Task: estimate the ωB97X-D3(BJ) result for the gas-phase ligand exchange Nb(CH3)F4 + Al(CH3)3 → Nb(CH3)2F3 + Al(CH3)2F.
Answer: length of the reacting Nb–F bond in the first reactant 1.87 Å, Nb-F Mayer BO (reacting bond, reactant 1) 0.93, atomic charge of Nb in the first reactant from Hirshfeld population analysis 1.06 e, Al–C interatomic distance for the bond undergoing reaction in the second reactant 1.96 Å, Mayer bond order (MBO) of the reactive Al–C bond in the second reactant 1.05 and Hirshfeld (stockholder) charge of aluminum in the second reactant 0.59 e